{"formula": "Zn3CoTe5", "sg": "P3", "xc": "r2SCAN+rVV10", "density [g/cm3]": 6.25, "energy relative to competing phases [meV per atom]": 41, "atomisation energy per atom [eV per atom]": 2.89, "DOS(EF) [per eV per atom]": 0.18}